Computed values

compound; case; functional; remark; change in formation energy at a hydrostatic volume change of -1.5% (charge 0) [meV]; change in formation energy at a hydrostatic volume change of +1.5% (charge 0) [meV]; change in formation energy at -2% biaxial strain in the (001) plane (charge 0) [meV]; change in formation energy at +2% biaxial strain in the (001) plane (charge 0) [meV]; change in formation energy at -1% strain under uniaxial stress along [100] in the most favourable orientation (charge 0) [meV]; change in formation energy at +1% strain under uniaxial stress along [100] in the most favourable orientation (charge 0) [meV]
AlN; substitutional Zr impurity at the Al site adjacent to a substitutional Zr impurity at the Al site (Zr_Al–Zr_Al), in its lowest form at each charge; HSE06; "the spin is unsure; not checked against measurements"; 359; -349; 1098; -1067; 188; -200